First-principles data

Formula  System  Method  Remark  Ni-C distance in the transition state (breaking bond) [Å]  Magnitude of the transition state's imaginary frequency (rigid slab) [cm-1]  Net Bader charge on the adsorbate in the transition state [e]  Zero-point correction to the forward barrier [eV]
reaction Ni(CO)* → Ni* + CO* on Ni-terminated δ-Ni2Si(100) (axes b < a < c) precovered with 15.3 Si per nm²  periodic surface cell of 1.05 square nanometres  rev-vdW-DF2  the barrier may be far too high, as the path may not begin at the reactant's lowest pose  2.46  77  -0.93  -0.03
the reaction Ni(CH2CHCH2)(Cp)* → Ni(CH2CHCH2)* + (Cp)* on Al-terminated NiAl(100)  -  rev-vdW-DF2  -  2.69  133  -3.21  0.05